Computed values

[HSE06 (partly with r2SCAN force constants) + T-matrix] 3C-SiC (space group F-43m), Ga on C's site, charge -1 (remark: not checked against measurements; the defect's scattering is probably a little low; a weak resonance can come from the cell's size): resonant phonon-scattering frequency = 4.9 THz
[PBEsol (partly with r2SCAN force constants) + T-matrix] cubic boron arsenide, Cr_i, neutral (remark: not checked against measurements; from a small supercell, whose images affect the defect strongly): resonant phonon-scattering frequency = 3.6 THz
[PBEsol (partly with r2SCAN force constants) + T-matrix] β-gallium oxide (space group No. 12), In_Ga, octahedral Ga site, neutral (remark: not checked against measurements): resonant phonon-scattering frequency = 2.9 THz
[r2SCAN + T-matrix] wurtzite gallium nitride (space group No. 186), Cd_Ga, charge -1 (remark: not checked against measurements; the defect's scattering is probably a little low; a weak resonance can come from the cell's size): resonant phonon-scattering frequency = 3.1 THz